Computed values

Crystal & Case & Functional & Remark & Br 3d5/2 BE (vs. E_vac of the adsorbate-free surface, one-point calibration to experiment) [eV] \\
\hline
bare w-ZnO(101̄0) & Br atom (bonded to 2 Zn of the surface) of reacted HBr (split into Br (on Zn) and H (on O)), surface concentration Γ = 0.75 nm⁻² & r2SCAN ΔSCF on r2SCAN+rVV10 geometries & its lab check passed, but had no case like this; other products may be lower & 74.15 \\